* Ta3NpBa4O12 (Im-3m, #229): DFT (r2SCAN) shortest Ta–O bond length 1.98 Å, shortest Np–O bond length 2.21 Å, shortest Ba–O bond length 2.96 Å